Computed values

At the r2SCAN + transition-state theory with a kT/h prefactor level, V_O defect in the interface region of a-Al₂O₃ on a-In₃GaZn₂O₈ (0.4 Å into the amorphous In3GaZn2O8 from interface 1, total charge 0, reaction: the O vacancy + H2 → 2 H on its cations) (remark: one path at one site in one model; not checked against measurements) shows a decadic logarithm of the forward rate constant in 1/s, corrected for zero-point energy, at 125 °C of 5.0, a decadic logarithm of the forward rate constant in 1/s, corrected for zero-point energy, at 400 °C of 8.5, a decadic logarithm of the ZPVE-corrected rate constant of the reverse reaction in s⁻¹ at 125 °C of -2.1 and a decadic logarithm of the ZPVE-corrected rate constant of the reverse reaction in s⁻¹ at 400 °C of 4.3. At the HISS + transition-state theory with a kT/h prefactor level, an undercoordinated Si atom with three O neighbours near the interface in model 2 of SiO₂ on Si(001) (2.6 Å into the amorphous SiO2 from interface 1, total charge +1, reaction: Si-H + H on an anion → bare Si + H2) (remark: one path at one site in one model; the reactants have a lower arrangement; the same calculation in HSE06 missed its lab check) shows a decadic logarithm of the forward rate constant in 1/s, corrected for zero-point energy, at 125 °C of -1.0 and a decadic logarithm of the forward rate constant in 1/s, corrected for zero-point energy, at 400 °C of 4.9.